- Co₂IrPt (C2/m), +2% equibiaxial strain in (001), other strain components zero: PBE net spin moment 1.13 μB/atom
- Fe₅Ni₂Pt₃ (P4/mmm), at 10 gigapascals: TPSS net spin moment 1.64 μB/atom
- Ag₃Co (Pmm2), under uniaxial strain of -3% in the [100] direction: PW91 net spin moment 0.43 μB/atom
- CdMnSSe (Cm), (001) biaxial strain, ε = -0.5%: PBEsol net spin moment 1.25 μB/atom
- CuGaO₆Sn₂ (Pmm2), lattice fixed to that of CuInSn₂O₆: r2SCAN net spin moment 0.03 μB/atom
- Na4CuPdF8 (P-1), +1.6% biaxial strain in the (100) plane: r2SCAN net spin moment 0.07 μB/atom
- As₂CaCo₂ (I4/mmm): PBEsol net spin moment 0.25 μB/atom
- CaMnBi2 (P4/nmm): r2SCAN net spin moment 0.00 μB/atom